Simulation summary

TiO2 (anatase) ((001) film at -3% biaxial strain, space group I41/amd) was studied in DFT-PBEsol (remark: not checked against measurements), where its energy cost of straining the stress-free cell equals 52.2 meV per formula unit and its mean biaxial stress (negative if compressive) equals -8.0 GPa.
Within LAK on r²SCAN geometries, an In atom (bonded to 6 O; 3.97 Å from the defect) at an O vacancy holding one H (charge -1; as H on metal; the missing O was bonded to 2 Ga and 1 Zn; nearest metals Ga at 1.9 Å, Zn at 2.5 Å, Ga at 2.9 Å, Ga at 3.1 Å and In at 3.6 Å) in amorphous InGaZnO4 (remark: such values missed their lab check, which had only other elements; a learned potential made the glass; metals trap two of the electrons, and in HSE06 such forms are almost never as stable as charge +1; includes a lasting rearrangement of the glass) is found to have a ¹¹⁵In quadrupolar coupling constant C_Q of 191 MHz.
the reaction cyclo[C(CH2CH3)CH2CH2CH2CH]* → cyclo[C(CH2CH3)CH2CH2CHCH]* + H* on Si-terminated NiSi2(111) was studied in harmonic transition-state theory on optB88-vdW//rev-vdW-DF2 (remark: the same calculation in rev-vdW-DF2 missed its lab check on barriers), where its log10(k_f/s⁻¹) at 200 °C equals 4.7, its log10(k_f/s⁻¹) at 300 °C equals 6.3, its log10(k_f/s⁻¹) at 400 °C equals 7.5, its 300 °C reverse rate constant per site at unit coverages, log10(k/s⁻¹) equals 4.4 and its log10 of the reaction probability per gas-surface collision at 300 °C equals -2.5.
Within r²SCAN+rVV10, aluminum- and cerium-doped HfO2 in the nonpolar Pbcn o-phase (6.25% and 3.12% of cation sites, respectively) with a compensating oxygen deficiency of 1.56% of the O sites (stress-free, one quasi-random Hf29Al2CeO63 cell) is found to have an average effective coordination number of O of 2.9 and a mean interatomic distance from O to its bonded neighbors of 2.070 Å.
Within RPBE, SiH4 on an otherwise clean Cu(111) surface (coverage 1.14 per nm², intact) (remark: the same calculation in r2SCAN+rVV10 missed its lab check) is found to have an adsorption energy (negative if bound) of 0.27 eV.
The reaction [C4H10O3Si]H* + Ru(EtCp)2 → [C4H10O3Si]Ru(EtCp)* + EtCpH (Ru(EtCp)2 = bis(ethylcyclopentadienyl)ruthenium) at a full inhibitor layer of butyltrihydroxysilane (bound by Si(nBu)(OH)3 + NH2* → SiC4H11O3* + NH3; 3.4 per nm²) on amorphous Si3N4 with surface densities of 4.3 NH2 and 4.3 NH per nm² (1.16 nm² cell, gas at 10 Pa) was studied in transition-state theory on rev-vdW-DF2//r²SCAN+rVV10 (remark: not checked against measurements; its edge-sharing tetrahedra may be unusually reactive; one patch of a glass that a learned potential made; the slab has a lower form; with estimated vibrations), where its log10 of net reaction events per site per second at 150 °C, disregarding competing reactions equals -27.9, its log10 of net reaction events per site per second at 250 °C, disregarding competing reactions equals -22.9 and its log10 of net reaction events per site per second at 350 °C, disregarding competing reactions equals -19.4.
the Σ9 (111)/(-1-15)[1-10] asymmetric tilt grain boundary in rock-salt ZrN was studied in DFT-r2SCAN (remark: not checked against measurements), where its separation energy per unit area with respect to the crystal's relaxed free surfaces equals 2.67 J/m2 and its Griffith work of fracture of the perfect crystal on the boundary planes equals 4.85 J/m2.
the reaction SiH2SiH2* → 2 SiH2* on Ni-terminated δ-Ni2Si(100) (axes b < a < c) was studied in RPBE//rev-vdW-DF2, where its activation energy from the adsorbed reactant equals 0.58 eV.
Within PBE0-D3(BJ)//ωB97X-D3(BJ), the O⁻ + MoCl(OH)⁺ ion-pair channel of gas-phase MoOCl(OH) under electron impact (remark: not checked against measurements) is found to have a 0 K thermochemical threshold energy of 13.01 eV.
The reaction [C2H3O2]* + Mo(PhEt)2 → [C2H3O2]Mo(PhEt)* + PhEt (Mo(PhEt)2 = bis(ethylbenzene)molybdenum) at a full inhibitor layer of acetic acid (bound by AcOH → C2H3O2* + ½ H2; 7.4 per nm²), less one molecule per cell, on clean W(110) (1.48 nm² cell, gas at 10 Pa) was studied in transition-state theory on r²SCAN+rVV10 (remark: not checked against measurements; from a constrained structure, not a true saddle; the top may be a constrained point on the way into the layer; the true top may be higher; with estimated vibrations), where its log10 of net reaction events per site per second at 150 °C, disregarding competing reactions equals -32.0, its log10 of net reaction events per site per second at 250 °C, disregarding competing reactions equals -26.5 and its log10 of net reaction events per site per second at 350 °C, disregarding competing reactions equals -22.7.
Within PW6B95-D3(BJ)//ωB97X-D3(BJ), the Al(CH3)2Cl···SiH3N(CH3)2 reactant complex on the gas-phase ligand-exchange pathway to Al(N(CH3)2)(CH3)Cl + SiH3CH3 (singlet) (remark: not checked against measurements) is found to have a H_rel (298 K, separated reactants as zero) of -108.9 kJ/mol.
Within r²SCAN+rVV10, a shorted capacitor of wurtzite Al0.67Sc0.33N (0001) between Al(111) electrodes (8 cation planes thick, ordered alloy with zigzag chains of the rarer cation, fcc Al strained to fit the film, abrupt single-domain model, with 1 N added for each outermost cation at its top interface, polarized away from the top interface, planes counted from the interface that the polarization points away from) (remark: not checked against measurements; an electrode reconstructed) is found to have a N(E_F) in cation plane 7 of 0.0077 per eV per cation and a N(E_F) in cation plane 8 of 0.046 per eV per cation.